Simulation summary

formula & system & functional & remark & result \\
\hline
the reaction IrF6* + Si* → IrF5* + SiF* on Ir(111) & - & optB88-vdW//rev-vdW-DF2 & this method puts whole depositions too far uphill & ΔE of reaction with adsorbates at infinite separation -2.60 eV \\
dissociation of adsorbed MoO$_{2}$F$_{2}$ into adsorbed MoO$_{2}$F and F on Mo(110) & - & r²SCAN+rVV10//rev-vdW-DF2 & this method puts whole depositions too far uphill & ΔE of reaction with adsorbates at infinite separation -0.36 eV \\
pristine Cu(111) & reaction HfCp(NMe2)3 → Hf(C5H5)(NMe2)2* + NMe2* (HfCp(NMe2)3 = (cyclopentadienyl)tris(dimethylamido)hafnium) at a full inhibitor layer of 2,2,6,6-tetramethyl-3,5-heptanedione (enol) (bound by Hthd → C11H19O2* + ½ H2; 1.3 per nm²), 1.48 nm² cell & r²SCAN+rVV10 & not checked against measurements; the inhibitors move aside, over an unknown barrier & ΔE$_{rxn}$ (separated reactants → adsorbed products) 0.84 eV \\
the reaction Si2* → 2 Si* on Ru(10-15) & - & optB88-vdW//rev-vdW-DF2 & not checked against measurements; an adsorbate's atoms are at most weakly bonded to each other & ΔE of reaction with adsorbates at infinite separation -0.27 eV \\
splitting of BH$_{2}$N(CH$_{3}$)$_{2}$* into co-products N(CH$_{3}$)$_{2}$* and BH$_{2}$* on the (110) face of tungsten & - & rev-vdW-DF2 & not checked against measurements & ΔE of reaction with adsorbates at infinite separation 0.36 eV \\
the reaction Al(CH3CH(CH2)CH3)2(Cp)* → Al(CH3CH(CH2)CH3)2* + (Cp)* on Al/Ir-terminated IrAl(110) & - & r²SCAN+rVV10//rev-vdW-DF2 & this method puts whole depositions too far uphill & ΔE of reaction with adsorbates at infinite separation 0.18 eV \\
amorphous MoO$_{3}$ with 4.1 × 10¹⁴ OH/cm² (model of Mo native oxide) & reaction Ru(acac)2(CO)2 → Ru(acac)2(CO)* + CO (Ru(acac)2(CO)2 = bis(acetylacetonato)dicarbonylruthenium), 1.46 nm² cell & r²SCAN+rVV10 & not checked against measurements; one patch of a glass that a learned potential made & ΔE$_{rxn}$ (separated reactants → separated products) -0.13 eV \\
reaction C2H5* → C2H4* + H* on Si-terminated ZrSi2(021) (axes c < a < b) & - & RPBE//rev-vdW-DF2 & not checked against measurements & ΔE of reaction with adsorbates at infinite separation 0.47 eV \\
methylated a-SiO$_{2}$ (SiOCH model) with 2.8 Si-CH$_{3}$ and 1.4 OH per nm² & reaction [C3H8Si]H* + RuO4 → [C3H8Si]ORuO2(OH)* at a full inhibitor layer of (dimethylamino)trimethylsilane (bound by SiMe3(NMe2) + H* → SiC3H9* + C2H7N; 0.7 per nm²), 1.45 nm² cell & r²SCAN+rVV10 & not checked against measurements; one patch of a glass that a learned potential made; the slab may have a lower form & ΔE$_{rxn}$ (separated reactants → adsorbed products) -0.88 eV \\
the reaction Al(CH3CH(CH2)CH3)2Cl* → Al(CH3CH(CH2)CH3)Cl* + CH3CH(CH2)CH3* on Al-terminated RuAl(100) & - & r²SCAN+rVV10//rev-vdW-DF2 & this method puts whole depositions too far uphill & ΔE of reaction with adsorbates at infinite separation 0.51 eV \\
CH$_{3}$OH(ads) → CH$_{3}$O(ads) + H(ads) on CoSi(100) with mixed Co/Si termination & - & optB88-vdW//rev-vdW-DF2 & not checked against measurements & ΔE of reaction with adsorbates at infinite separation -0.46 eV \\
Si$_{44}$N$_{62}$H$_{26}$ model of a-SiN:H with 20% hydrogen content & reaction Si-H + H2S → Si-SH + H2 of one molecule with one Si-H bond, lowest found in a search over such bonds & r²SCAN+rVV10 & this method missed its lab check on reaction energies; the glass is a bond-switching model & reaction energy (relative to the gas-phase molecule and pristine glass, by-product in the gas phase, negative if exothermic) -0.95 eV \\
the reaction CH2CHCHCH2O* → CH2CHCHCH2* + O* on Rh(111) & - & rev-vdW-DF2 & not checked against measurements & ΔE of reaction with adsorbates at infinite separation -0.59 eV \\
the reaction Ta((CH3)3CN)(N(CH3)2)2* → Ta((CH3)3CN)(N(CH3)2)* + N(CH3)2* on Al-terminated Al3Ta(110) & - & optB88-vdW//rev-vdW-DF2 & this method puts whole depositions too far uphill & ΔE of reaction with adsorbates at infinite separation -0.33 eV \\
Si(100)(2×1)-F, one F atop each dimer atom & etch step (*Si)2(*SiF)Si• + ClF3(g) → (*Si)2(*SiF)SiF + ClF2(g) (the dangling bond taking F from ClF3), 1.18 nm² cell & HSE06-D3(BJ)//r²SCAN+rVV10 with a ωB97M-V cluster correction & not checked against measurements; a structure isn't fully relaxed; other bonds change too & ΔE$_{rxn}$ (separated reactants → separated products) -3.71 eV; desorption energy of the volatile product 2.55 eV \\
SiCl$_{2}$I$_{2}$(ads) → SiCl$_{2}$I(ads) + I(ads) on C54-TiSi$_{2}$(131) (Si/Ti termination, a < b < c) & - & rev-vdW-DF2 & not checked against measurements; an adsorbate has partly split & ΔE of reaction with adsorbates at infinite separation -1.28 eV \\
the reaction CH3CHNCH3* → CH3CNCH3* + H* on Si-terminated IrSi(011) (axes b < a < c) & - & RPBE//rev-vdW-DF2 & not checked against measurements & ΔE of reaction with adsorbates at infinite separation -0.25 eV \\
the reaction CH3CHCH* → CH3CCH* + H* on N/Ti-terminated TiN(100) & - & RPBE//rev-vdW-DF2 & not checked against measurements & ΔE of reaction with adsorbates at infinite separation 1.54 eV \\